Simulation summary

With rev-vdW-DF2//r2SCAN+rVV10, we obtain for an inhibitor layer of hexafluoroacetylacetone (enol) (bound by Hhfac → C5HO2F6* + ½ H2) on Ru (0001), bare (1.57 nm² supercell) (remark: r2SCAN+rVV10 missed its lab check on layers' densities and losses) a θ_sat, until sites run out or further molecules gain over 2.0 eV less than the first of 2.5 molecules per nm².
With LAK, we obtain for CrB-type tantalum monoboride (remark: not checked against measurements) a total Fermi surface area, summed over both spins of 20.8 Å⁻², an average Fermi velocity of 7.96 ×10⁵ m/s and a Fermi-level DOS per atom of 0.194 states/(eV atom).